At the PBEsol level, an uncharged 180° domain wall in an SnS-type monolayer of GeS (at -2% strain along the armchair axis with the other axis held, started between two rows, two walls per 6 cells) (remark: not checked against measurements; the wall may be at a saddle, and functionals differ widely) shows a wall energy (negative if stripes are preferred) of 42.65 meV/Å and a peak polar displacement between the walls as a share of the uniform layer's of 0.67. According to LDA, an uncharged 180° domain wall in an SnS-type monolayer of Sn2STe (Sn and S above, Sn and Te below) (started on a row with a lower metal, two walls per 10 cells) (remark: not checked against measurements; the wall may be at a saddle, and functionals differ widely) has a wall energy (negative if stripes are preferred) of 27.87 meV/Å, a wall width (from the steepest gradient between rows) of 5.0 Å and a peak polar displacement between the walls as a share of the uniform layer's of 0.99. According to r2SCAN+rVV10, an uncharged 180° domain wall in a CuInP2S6-type monolayer of CuBiP2Se6 (started between two rows of mobile ions, two walls per 4 cells) (remark: not checked against measurements; the wall may be at a saddle, and functionals differ widely) has a wall energy (negative if stripes are preferred) of 0.50 meV/Å, a wall width (from the steepest gradient between rows) of 6.0 Å and a peak polar displacement between the walls as a share of the uniform layer's of 0.98. According to LDA, uncharged 180° DW, SnS-type monolayer SnGeS2, top Ge+S, bottom Sn+S (initial wall position between rows, 10-cell supercell containing two walls) (remark: not checked against measurements; the wall may be at a saddle, and functionals differ widely) has a wall energy (negative if stripes are preferred) of 42.31 meV/Å, a wall width (from the steepest gradient between rows) of 5.3 Å and a peak polar displacement between the walls as a share of the uniform layer's of 1.